Formula  Space group  System  Functional  Remark  Result
AlB2P2As  -  film with its surfaces parallel to the (100) planes, about 9 Å thick (on the ordered crystal's own axes)  LDA  -  E_vac − EF 5.10 eV
AlIn3N3P(11-20) slab  #156  3.5 Å film  HSE12  -  calculated lowest direct bandgap 2.819 eV
Zn5CdMg2O8  #160  neutral O-site vacancy (VO) (site 8 of 8), 48-atom cell, from the pure elements  r²SCAN+rVV10  -  formation enthalpy 2.12 eV
ThSi2-type YSi2  -  -  LDA  doubtful: it includes the strain energy of another functional's geometry  heat of formation -0.62 eV atom⁻¹
In2PSb  #164  neutral In antisite on the P site (InP) (site 2 of 2), 36-atom cell  HSE  -  D(E) averaged from about 0.4 eV below to about 0.4 eV above EF 0.378 states/eV per atom
AgPdSrBa(110) slab  #216  13.5 Å film  GGA-PBEsol  -  calculated energy gap 0.00 eV
ZnPtBa  #194  Al dopant on a Zn site (AlZn), 6.25% Al  r²SCAN  -  D(E) averaged from about 0.4 eV below to about 0.4 eV above EF 0.418 states/eV per atom
AuSbTe  #15  Bi dopant on a Te site (BiTe), 1 in 12  r²SCAN  -  cell length a 12.10 Å; cell length b 4.717 Å; cell parameter along the c axis 12.55 Å; mean dopant-site bond length (CN = 6) 3.231 Å; ΔV_atom/V_atom -0.991 %
LaRh4Ge2  P42/mnm  neutral La vacancy, 28-atom cell, from the pure elements  r²SCAN+SOC  doubtful: it includes the strain energy of another functional's geometry  formation enthalpy 3.93 eV
Fe2TiZrH2  #12  -  PET-OMat-S (machine-learned potential)  -  heat of formation -0.28 eV atom⁻¹
ScPdGa  -  (001) film, about 8 Å thick  GGA-PBEsol  -  D(E) averaged from about 0.2 eV below to about 0.2 eV above EF 0.768 states/eV per atom
Fe3V2Si(10-10) slab  #194  4.0 Å film  GGA-PBEsol  -  surface energy γ 3.14 J/m²
VTiGe  #129  -  MACE-MPA-0 (machine-learned potential)  without LO-TO splitting  highest Γ-point phonon frequency 278 cm^-1
Bi3Mg4K  #123  -  LAK  -  calculated largest energy gap near the Fermi level 0.611 eV; calculated HOMO-LUMO gap 0.611 eV
HfTi2Se  -  (110) film, about 10 Å thick (on the ordered crystal's own axes)  GGA-PBEsol  -  E_vac − EF 3.38 eV
Mg2SiO4  #227  As dopant on a Si site (AsSi), 1 in 8  HSE  doubtful: it includes the strain energy of another functional's geometry  ΔE_sub 6.56 eV
Ti2C  #141  Sb dopant on a Ti site (SbTi), 1 in 16  SevenNet-0 (machine-learned potential)  -  ΔE_sub 1.56 eV
Hf5N4(101) slab  #87  11.5 Å film  HSE  doubtful: it includes the strain energy of another functional's geometry  surface energy γ 2.34 J/m²
PtIr5(110) slab  #123  7.7 Å film  HISS  doubtful  D(E) averaged from about 0.2 eV below to about 0.2 eV above EF 1.077 states/eV per atom
Zn3Ca2(100) slab  #127  14.1 Å film  r²SCAN  -  calculated energy gap 0.00 eV
CdKAs(100) slab  #129  4.5 Å film  r²SCAN  -  surface energy γ 0.41 J/m²
Sn3InAl2Ir4  #6  -  PBEsol+SOC  -  D(E) averaged from about 0.4 eV below to about 0.4 eV above EF 0.352 states/eV per atom
SrSiS3  #221  -  SevenNet-l3i5 (machine-learned potential)  -  bulk modulus B 64 GPa
Al6Co3RhRu2  #6  neutral Al antisite on the Ru site (AlRu) (site 1 of 2), 36-atom cell, from the pure elements  r²SCAN+rVV10  doubtful: it includes the strain energy of another functional's geometry  formation enthalpy 1.40 eV